Computed values

transition-state theory on rev-vdW-DF2//r2SCAN+rVV10 gives the reaction Ru(tmm)(CO)3 → Ru(tmm)(CO)2* + CO* (Ru(tmm)(CO)3 = tricarbonyl(trimethylenemethane)ruthenium) at a full inhibitor layer of p-toluidine (bound by toluidine → C7H8N* + ½ H2; 5.6 per nm²), less one molecule per cell, on pristine TiN(100) (A = 1.78 nm², P = 10 Pa) (remark: not checked against measurements; from a constrained structure, not a true saddle; with estimated vibrations) a log10 of the reaction probability at 250 °C of -51.7.

transition-state theory on optB88-vdW//r2SCAN+rVV10 predicts that HfCl4 adsorbed on a full inhibitor layer of aniline (bound by aniline → aniline*; 3.3 per nm²) on amorphous HfO2 surface with 6.7 F atoms per nm² (surface cell area 1.19 nm²) (remark: not checked against measurements; one patch of a glass that a learned potential made; the slab has a lower form; with estimated vibrations) has an Arrhenius activation energy E_a,des for desorption of the intact molecule, T = 250 °C of 0.57 eV, a log10(k_des/s⁻¹) for molecular desorption at 150 °C of 9.6, a log10(k_des/s⁻¹) for molecular desorption at 250 °C of 10.9 and a log10(k_des/s⁻¹) for molecular desorption at 350 °C of 11.8.

transition-state theory on optB88-vdW//r2SCAN+rVV10 gives dicarbonyl(cyclopentadienyl)cobalt adsorbed on clean (111) facet of Cu (surface cell area 0.88 nm²) (remark: not checked against measurements; a structure isn't fully relaxed) an Arrhenius activation energy E_a,des for desorption of the intact molecule, T = 250 °C of 0.89 eV, a log10(k_des/s⁻¹) for molecular desorption at 150 °C of 7.1, a log10(k_des/s⁻¹) for molecular desorption at 250 °C of 9.1, a log10(k_des/s⁻¹) for molecular desorption at 350 °C of 10.5 and a log10(k_des/s⁻¹) for molecular desorption at 450 °C of 11.4.

optB88-vdW//r2SCAN+rVV10 predicts that methoxo(methyl)bis(methylcyclopentadienyl)hafnium adsorbed on Ru(0001) precovered with one monolayer of H in threefold fcc hollows (surface cell area 1.01 nm²) (remark: not checked against measurements; crowded by its periodic images) has a non-dissociative adsorption energy (negative if bound) of -1.00 eV.

transition-state theory on HSE06-D3(BJ)//r2SCAN+rVV10 gives the reaction O-H* + Y(MeCp)3 → O-Y(MeCp)2* + MeCpH (Y(MeCp)3 = tris(methylcyclopentadienyl)yttrium) on amorphous SiO2 with 4.1 OH/nm² (A = 1.45 nm², P = 10 Pa) (remark: r2SCAN+rVV10 missed its lab check on sticking probabilities; one patch of a glass that a learned potential made; the slab has a lower form) a log10(net TOF / s⁻¹) at 150 °C, without competing reactions of 4.2, a log10(net TOF / s⁻¹) at 250 °C, without competing reactions of 4.1, a log10(net TOF / s⁻¹) at 350 °C, without competing reactions of 3.9 and a log10(net TOF / s⁻¹) at 450 °C, without competing reactions of 3.4.

transition-state theory on optB88-vdW//r2SCAN+rVV10 gives bis(acetylacetonato)dioxomolybdenum adsorbed on a full inhibitor layer of bis(dimethylamino)dimethylsilane (bound by SiMe2(NMe2)2 → SiC4H12N* + C2H6N*; 1.3 per nm²), less one molecule per cell, on clean (110) facet of W (A = 1.48 nm², P = 10 Pa) (remark: not checked against measurements; with estimated vibrations) a log10(θ) at adsorption-desorption equilibrium for the intact molecule, 250 °C, reactions ignored of 0.0.